First-principles data

With MACE-MPA-0 (machine-learned potential), we obtain for substitutional Ga on the Si site in Co1 Ni3 Si8 in Pm3̄m (1 in 16) a substitution energy of 0.04 eV.
With MACE-MPA-0 (machine-learned potential), we obtain for substitutional Zr on the Nb site (site 2 of 2) in ordered Ta₀.₂₅Nb₀.₇₅Al₃ in Pmmm (1 in 6) a substitution energy of -0.09 eV.